Formula; Space group; System; Functional; Result
KLiP2O6; C2; gap: HSE06, wavelength: 589, thickness: 500; r2SCAN with independent particles and HSE06's gap, at 589 nm; "n at 589 nm (for ħω < direct Eg) 1.54; Δn at 589 nm (for hν < direct Eg) 0.026"
LaLi3Sb2; P-3m1; non-spin-polarized; r2SCAN+rVV10; bulk modulus K 45 GPa